Simulation summary

Task: estimate the GGA-PBEsol result for a Fe dopant on a Cd site in chalcopyrite CdGeAs2 [I-42d] (1 in 8) (remark: doubtful: the moment doesn't fit the electron count, so bands are partly filled on this k-mesh).
Answer: total magnetization of the cell 3.852 μB and largest local spin magnetic moment μ_spin 2.881 μB

Task: estimate the HSE06 result for a neutral Ti vacancy in TiYLaO5 [P1] (32-atom cell, from the pure elements).
Answer: formation energy 16.1 eV